Computed values

[r2SCAN+rVV10] SiH2Cl2 on p(2×1)-O/Mo(110), 0.5 ML O in threefold hollows, associative (non-dissociative) adsorption at 0.89 nm⁻² (remark: at best metastable, as a reacted form is lower in r2SCAN+rVV10): Bader charge on the adsorbate (net, positive for electron loss) = 0.02 e, change in surface work function due to the adsorbate = -0.65 eV